Simulation summary

formula & case & theory & remark & work function (WF) of the surface with the adsorbed species [eV] \\
\hline
clean CoSi₂(111) with the surface stacking sequence Si/Co/Si & reacted WCl5 (split into Cl2W (on Co and Si), 2 × Cl (on Si) and Cl (on Co and Si)), coverage 0.91 × 10¹⁴ cm⁻² & r2SCAN on r2SCAN+rVV10 geometries & other products may be lower & 5.45 \\
bare NiAl (110) substrate & intact adsorbed CoCp(CO)2, coverage 1.08 × 10¹⁴ cm⁻² & r2SCAN on r2SCAN+rVV10 geometries & - & 4.21 \\
pristine ruthenium (0001) substrate & intact adsorbed butanal, coverage 0.99 × 10¹⁴ cm⁻² & r2SCAN on r2SCAN+rVV10 geometries & - & 4.31 \\
bare Cu(111) & adsorbed product of the step MoCl3* → MoCl2* + Cl* (earlier: MoCl5 dissociates at its bond to Cl, then the fragment gives Cl to the face), coverage 1.14 per nm² & r2SCAN on r2SCAN+rVV10 geometries & the product may have lower forms & 5.06 \\
0.25 ML O(fcc)/Ir(111)-(2×2) & reacted CF (split into CO (with O from the slab, on Ir) and F (on Ir)), coverage 0.98 × 10¹⁴ cm⁻² & r2SCAN on r2SCAN+rVV10 geometries & other products may be lower & 6.16 \\
clean NiSi(010) surface (indexed in Pnma with b as the shortest axis) & intact adsorbed GaMe3, coverage 0.89 × 10¹⁴ cm⁻² & r2SCAN on r2SCAN+rVV10 geometries & the thin slab distorts; the surface is metastable, as it has a lower form; at best metastable, as a reacted form is lower & 4.50 \\
pristine molybdenum (110) substrate & reacted Si(nPr)(OMe)3 (split into C5H13O2Si (on Mo) and CH3O (on Mo)), coverage 0.65 × 10¹⁴ cm⁻² & r2SCAN on r2SCAN+rVV10 geometries & other products may be lower & 3.54 \\
bare TiN (100) substrate & adsorbed product of the step RuCp2 → Ru(C5H5)* + C5H5*, coverage 0.86 × 10¹⁴ cm⁻² & r2SCAN on r2SCAN+rVV10 geometries & the product may have lower forms & 3.51 \\
bare RuAl(110) & reacted SOCl2 (split into OS (on Al and Ru) and 2 × Cl (on Al and Ru)), coverage 1.00 per nm² & r2SCAN on r2SCAN+rVV10 geometries & other products may be lower & 4.97 \\
pristine tungsten (110) substrate & reacted SiH(NMe2)3 (split into C6H18N3Si (on W) and H (on W)), coverage 0.88 × 10¹⁴ cm⁻² & r2SCAN on r2SCAN+rVV10 geometries & other products may be lower & 3.49 \\
clean C54-TiSi₂(001) & intact adsorbed C2H6, coverage 0.64 × 10¹⁴ cm⁻² & r2SCAN on r2SCAN+rVV10 geometries & the thin slab distorts; the surface is metastable, as it has a lower form & 3.53 \\
bare Rh(111) & reacted SiMe3(NHSiMe3) (split into C4H13NSi2 (on Rh) and 2 × CH3 (on Rh)), coverage 1.01 per nm² & r2SCAN on r2SCAN+rVV10 geometries & other products may be lower & 3.65 \\
pristine cobalt (0001) substrate & reacted SiH4 (split into SiH3 (on Co) and H (on Co)), coverage 1.19 × 10¹⁴ cm⁻² & r2SCAN on r2SCAN+rVV10 geometries & other products may be lower & 4.59 \\